{"compound": "sodium sulfide NaS", "space_group": "P63/mmc", "method": "TPSS", "remark": "doubtful: it includes the strain energy of another functional's geometry", "energy relative to the P-62m structure [meV/atom]": 611.6}
{"compound": "sodium oxide NaO", "space_group": "P63/mmc", "method": "DFT-r2SCAN", "energy relative to the P-62m structure [meV/atom]": 745.4}
{"compound": "rubidium oxide RbO", "space_group": "P63/mmc", "method": "MACE-MPA-0 (machine-learned potential)", "energy relative to the P-62m structure [meV/atom]": 46.81}